Calculated properties

According to GAM, C6H4FNO (P21, no. 4) (remark: doubtful: it includes the strain energy of another functional's geometry) has a ΔHf of -0.2 eV per atom.
According to TPSSh, Sn2ZrGe3Se12 (P1, no. 1) has a calculated energy band gap of 1.9 eV.
At the r²SCAN level, Sr2GeTe4 (P21/m, no. 11) (constrained to the Ba2GeTe4 lattice) shows a calculated energy band gap of 0.6 eV.
At the N12-SX level, CsRbCaFeH6 (P3m1, no. 156) shows a calculated energy band gap of 2.2 eV.
At the rSCAN level, VPd3 (Pm-3m, no. 221) (+1% biaxial strain in (001), no Poisson relaxation) (remark: doubtful: the cells may be in different spin or electronic states, so their differences needn't come from the stated change) shows a net spin moment of 0.4 μ_B/atom.
At the DFT-LDA level, SnSi4C5 (P3m1, no. 156) shows a directional harmonic mean hole mass ⟨1/mh*⟩⁻¹ of 0.612 mₑ.
At the MACE-MPA-0 (machine-learned potential) level, Hf2TiO5 (Cmc21, no. 36) (P = 8 GPa) shows a cell volume per atom of 13 Å3/atom.
According to MACE-MPA-0 (machine-learned potential), Pt3Ge (I4/mcm, no. 140) (P = 6 GPa) has a cell volume per atom of 15 Å3/atom.
At the PET-OMat-S (machine-learned potential) level, Pb2Zn3S2Se3 (Imm2, no. 44) shows a ΔHf of -0.6 eV per atom.
According to GGA-PBEsol, ZrNb5Ir2 (P-4m2, no. 115) has a DOS within ~0.2 eV of EF of 0.641 states/eV per atom.
At the PET-OMat-S (machine-learned potential) level, ZrIrCuIn (F-43m) shows an isotropic shear modulus μ (Hill approximation) of 29.60 GPa, a polycrystalline Young's modulus (Hill) of 83.22 GPa, an elastic stiffness coefficient c11 of 158.6 GPa, an elastic stiffness coefficient c12 of 141.3 GPa, an elastic stiffness coefficient c44 of 62.94 GPa and a Hill-averaged Poisson ratio of 0.406.
At the HSEsol level, NbPt (Pm-3m) shows a calculated energy band gap of 0.0 eV. In experiments on NbPt (phase not stated), the band gap is 0 eV (a metal, no gap).
At the MACE-MPA-0+D3(BJ) (machine-learned potential) level, Al5N3As2 (C2, no. 5) (remark: without LO-TO splitting) shows a highest phonon wavenumber at q = 0 (without LO–TO splitting) of 623 1/cm.
At the HSEsol+SOC level, La2YO2 (I4/mmm) shows a cell volume per atom of 29 Å3/atom.
At the GGA-PBEsol level, Ti6CdSn (Pmm2, no. 25) shows a DOS within ~0.2 eV of EF of 0.975 states/eV per atom.
At the DFT-LDA level, MnRhCoSi (F-43m, no. 216) (biaxially strained by -3% in the (001) plane) shows an orbital contribution to the magnetic moment of the most magnetic element of 0.035 μ_B.